DFT results

harmonic transition-state theory on RPBE//rev-vdW-DF2 run on formation of 2 CH₂* from C₂H₄* on the Si termination of HfSi(210) (cell axes ordered b < c < a) finished: 200 °C forward rate constant, log10(k/s⁻¹) = -3.9, 300 °C forward rate constant, log10(k/s⁻¹) = -1.2, 400 °C forward rate constant, log10(k/s⁻¹) = 0.7, log10 kb (s⁻¹ per site, unit coverages) at 300 °C = -1.3, log10 of the reaction probability per incident gas molecule at 300 °C = -14.7
harmonic transition-state theory on r2SCAN+rVV10//rev-vdW-DF2 run on the reaction CH3N(CH2)CH2* → CH2NCH2* + CH3* on Al/Cu-terminated η2-CuAl(001) (axes b < c < a) (remark: the same calculation in rev-vdW-DF2 missed its lab check on barriers; a stray imaginary mode, so a lower structure may lie near) finished: 200 °C forward rate constant, log10(k/s⁻¹) = -5.8, 300 °C forward rate constant, log10(k/s⁻¹) = -2.2, 400 °C forward rate constant, log10(k/s⁻¹) = 0.3, log10 kb (s⁻¹ per site, unit coverages) at 300 °C = -6.5